Bi2HgSn in R-3m by r2SCAN+rVV10 => bulk modulus K 55 GPa